Task: estimate the HISS result for Ni2ZnSnPb3 (space group Cm).
Answer: density of states within about 0.4 eV of the Fermi level 0.307 states/eV per atom and energy of mixing from Ni2ZnSn4 and Ni2ZnPb4 in the R-3m structure 1.809 meV/atom